Calculated properties

formula  case  method  remark  mean energy of the minority-spin Ce f level in the conduction band (above the valence band edge) [eV]  bottom of the minority-spin Ce f level in the conduction band (above the valence band edge) [eV]  top of the minority-spin Ce f level in the conduction band (above the valence band edge) [eV]  filling of the minority-spin Ce f level in the conduction band [%]  share on Ce of the minority-spin Ce f level in the conduction band [%]
Zn2SnO4 (P4122) with 6.25% of the Zn sites occupied by Ce (1.5×10²¹ cm⁻³)  periodic array of neutral dopants, site beside 4 O, at the undoped r2SCAN lattice, site symmetry 2, no spin-orbit coupling  r2SCAN meta-GGA  not checked against measurements  5.02  4.77  5.25  0.0  85
In2O3:Ce (Ia-3, 6.25% of In sites, [Ce] = 1.9×10²¹ cm⁻³)  periodic array of neutral dopants, site beside 6 O, at the undoped r2SCAN lattice, site symmetry 2, no spin-orbit coupling  LAK on r²SCAN geometries  not checked against measurements; another form is close in energy, and other methods may prefer it; dopant states pin the Fermi level, so the carrier count is an estimate  5.15  4.54  5.61  0.0  86